DFT results

Formula	Symmetry	Case	Functional	Remark	Mean Fermi velocity [10⁵ m/s]
BaSrIrMg	R3m	+2.4% biaxial strain in the (0001) plane, other dimensions held	PBEsol	doubtful	3.567